Simulation summary

ωB97M-V/SMD//B3LYP-D4 with no outer waters predicts that [CrO3(C2H4O2)]⁰(aq) (tetrahedral, singlet, ligand bound by 1 carboxyl O, protonated at carboxyl O; ligand, in any protonation state: acetate) has a q_IAO(Cr) of 1.43 e, a ligand IAO charge, acetate of 0.29 e, an average net charge per oxo ligand from IAO population analysis of -0.57 e and a q_IAO(most positive H) of 0.424 e.